Simulation summary

GaAlLu2O6 (space group R3, rhombohedral) by PBE (remark: doubtful: it includes the strain energy of another functional's geometry) → energy of formation -2.9 eV/atom
MnP-type nickel monosilicide (space group Pnma, orthorhombic), (100) face, slab thickness = 7.6 Å by AM05 (remark: doubtful: it includes the strain energy of another functional's geometry) → surface energy 2.6 J/m2